Calculations on Pb2ZnSi2O7 in P42/mnm with r²SCAN yield a calculated density of 6.29 g/cm3, an energy above the convex hull of competing phases of 14 meV per atom and an E_coh of 5.27 eV/atom.